First-principles data

Sr4As2ClBr (P2/m, monoclinic), +2% biaxial strain in the (100) plane, other dimensions held by PET-MAD-S 1.6 (machine-learned potential) => E_strained − E_unstrained 6.561 meV atom⁻¹, mean in-plane stress σ∥ (positive = tensile) 1.593 GPa
In4P3Sb (Amm2, orthorhombic), -0.75% biaxial strain in the (100) plane by PBEsol => E_strained − E_unstrained 1.109 meV atom⁻¹, mean in-plane stress σ∥ (positive = tensile) -0.862 GPa
SnSiC (P-3m1), +3% uniaxial strain along [1-100] by SevenNet-0 (machine-learned potential) => E_strained − E_unstrained 2.873 meV atom⁻¹, σ_uniaxial (tensile > 0) 1.544 GPa
Sr2N2Cl (C2/c), -1% biaxial strain in the (001) plane by MACE-MPA-0 (machine-learned potential) => E_strained − E_unstrained 1.202 meV atom⁻¹, mean in-plane stress σ∥ (positive = tensile) -0.946 GPa
Al6P3AsSb2 (P3m1, trigonal), +0.5% uniaxial strain along [0001] by revTPSS => E_strained − E_unstrained 0.236 meV atom⁻¹, σ_uniaxial (tensile > 0) 0.657 GPa
MgZnTe2 (R3m, rhombohedral), +0.75% biaxial strain in the (0001) plane by r2SCAN => E_strained − E_unstrained 0.869 meV atom⁻¹, mean in-plane stress σ∥ (positive = tensile) 0.614 GPa
InGa2AlSb4 (Amm2, orthorhombic), -2% biaxial strain in the (100) plane by PBEsol => E_strained − E_unstrained 7.588 meV atom⁻¹, mean in-plane stress σ∥ (positive = tensile) -2.041 GPa
AgAlSnS4 (I-4, tetragonal), +1.6% biaxial strain in the (001) plane, other dimensions held by LDA => E_strained − E_unstrained 2.481 meV atom⁻¹, mean in-plane stress σ∥ (positive = tensile) 1.171 GPa
In2AlP2As (P3m1, trigonal), -1.5% biaxial strain in the (0001) plane by TM => E_strained − E_unstrained 5.023 meV atom⁻¹, mean in-plane stress σ∥ (positive = tensile) -2.230 GPa
Cs2YbCl4 (I4/mmm, tetragonal), +1.5% biaxial strain in the (001) plane by SevenNet-0+D3(BJ) (machine-learned potential) => E_strained − E_unstrained 2.257 meV atom⁻¹, mean in-plane stress σ∥ (positive = tensile) 0.670 GPa
wurtzite CdSe (P63mc, hexagonal), -1% biaxial strain in the (10-10) plane by PET-OMat-S (machine-learned potential) => E_strained − E_unstrained 1.256 meV atom⁻¹, mean in-plane stress σ∥ (positive = tensile) -0.678 GPa
Pb3CdSSe3 (Imm2), +0.5% biaxial strain in the (001) plane by r2SCAN+rVV10 => E_strained − E_unstrained 0.587 meV atom⁻¹, mean in-plane stress σ∥ (positive = tensile) 0.691 GPa
GaAl2As3 (I-4m2, tetragonal), -1% uniaxial strain along [001] by r2SCAN => E_strained − E_unstrained 0.598 meV atom⁻¹, σ_uniaxial (tensile > 0) -0.813 GPa
BeTe (F-43m, cubic), +1.5% uniaxial strain along [001] by r2SCAN => E_strained − E_unstrained 1.268 meV atom⁻¹, σ_uniaxial (tensile > 0) 1.218 GPa
CsCl-type KH, -2.4% biaxial strain in the (001) plane by LDA => E_strained − E_unstrained 4.017 meV atom⁻¹, mean in-plane stress σ∥ (positive = tensile) -1.654 GPa
InGa3Te2Se2 (R3m, rhombohedral), -0.5% biaxial strain in the (0001) plane by PET-OMat-S+D3(BJ) (machine-learned potential) => E_strained − E_unstrained 0.324 meV atom⁻¹, mean in-plane stress σ∥ (positive = tensile) -0.388 GPa